Computed values

Crystal  Symmetry  Functional  Result
AuNb₂N(130) surface  Cmcm  DFT (PBEsol)  work function Φ 4.00 eV
Co₃LaKGe₃  P4/nmm  r2SCAN+rVV10  volumetric mass density 6.27 g/cc; E_compound − E_competing phases 105 meV atom⁻¹; cohesive energy (E_coh) 4.35 eV per atom; density of states at the Fermi level 0.32 per eV per atom